DFT results

Formula	Case	Functional	Remark	¹H Fermi contact coupling [MHz]	¹H anisotropic hyperfine constant b (A∥ = a + 2b) [MHz]	net unpaired spin inside the atomic Voronoi polyhedron [electrons]
AlN	complex of a scandium dopant on an aluminum site and hydrogen in an interstitial position, charge 0, spin 1/2, about Cs symmetry, nucleus: H with 2 Al at 2.01 Å, 1 Sc at 2.03 Å and 3 N at 2.09 to 2.15 Å, part of the defect and with the most spin	DD-PBE0 on HSE06 geometries	this charge is never the stable one	1086	2.35	0.523
MgO	complex of a sodium dopant on a magnesium site and hydrogen in an interstitial position, charge -1, spin 1/2, about C3v symmetry, nucleus: H with 1 Na at 1.84 Å, 3 Mg at 1.86 Å and 4 O at 1.95 to 2.00 Å, part of the defect and with the most spin	DD-PBE0 on HSE06 geometries	this charge is never the stable one	1285	-0.19	0.550